Computed values

Al7BN8 (Cm), magnesium in an interstitial position (Mg_i)
functional: DD-RSH-CAM
(2+/+) defect level above the top of the valence band: 3.61 eV
(2+/+) defect level below the bottom of the conduction band: 2.36 eV

Ca3In2As4 (Pnnm), indium-site vacancy (VIn)
functional: r2SCAN+rVV10 with HSE06 band edges
remark: further charges may be stable
(+/-) defect level above the top of the valence band: 0.23 eV
(+/-) defect level below the bottom of the conduction band: 0.65 eV
(2-/3-) defect level above the top of the valence band: 0.60 eV
(2-/3-) defect level below the bottom of the conduction band: 0.27 eV